Computed values

## α-cristobalite SiO2(101) slab with single (Q3) silanols at a coverage of 4.9 nm⁻², C atom (in C4H12NO3Si; bonded to 2 H, N and C) of the adsorbed product of the step O-SiH2(NEt2)* + O3 → O-SiH2(NEtCHMe-OOOH)* (earlier: SiH2(NEt2)2 binds at O-H and loses NEt2 as HNEt2), adsorption density 0.61 nm⁻²
r²SCAN ΔSCF on r²SCAN+rVV10 geometries results
remark: not checked against measurements; the product may have lower forms
C 1s core-electron binding-energy shift referenced to the C with 2 H, N and C neighbours in gas-phase bis(diethylamino)silane: 0.24 eV
initial-state part of the C 1s shift (relative to C bonded to 2 H, N and C in gaseous SiH2(NEt2)2): 0.77 eV
final-state (screening) part of the C 1s shift (relative to C bonded to 2 H, N and C in gaseous SiH2(NEt2)2): -0.53 eV